DFT results

Si (silicon), S_{Si}-Nᵢ, charge +1, Cs symmetry, local vibrational mode: the highest of 3 | DFT-r2SCAN | isotope shift of the harmonic wavenumber (¹⁵N in place of ¹⁴N at the defect's N): -28.7 cm-1